DFT results

Cs4PbSbF3 in P3m1 / rev-vdW-DF2 / net magnetic moment 0.0 μB per atom
TaAu4 in I4/mmm, no. 139 / r²SCAN / net magnetic moment 0.0 μB per atom
Tl8B2Se6BrCl in P1, no. 1 / r²SCAN / net magnetic moment 0.0 μB per atom
W2Os2Al11 in P-1, no. 2 / r²SCAN / net magnetic moment 0.0 μB per atom
KMgBr3 in Cmcm, no. 63 / r²SCAN+rVV10 / net magnetic moment 0.0 μB per atom
CsGa2SnGe3Te2 in Amm2, no. 38 / r²SCAN / net magnetic moment 0.0 μB per atom
Na2RhH5 in P4/mmm, no. 123 / r²SCAN / net magnetic moment 0.0 μB per atom
Lu2RuZn in Amm2, no. 38 / r²SCAN / net magnetic moment 0.0 μB per atom
Ca2AsCl in R-3m, no. 166 / r²SCAN+rVV10 / net magnetic moment 0.0 μB per atom
Lu6UO12 in R-3, no. 148 / r²SCAN / net magnetic moment 0.0 μB per atom
MgSO4·H2O in C2/c / r²SCAN+rVV10 / net magnetic moment 0.0 μB per atom
K2NbO3F in I4mm, no. 107 / r²SCAN+rVV10 / net magnetic moment 0.0 μB per atom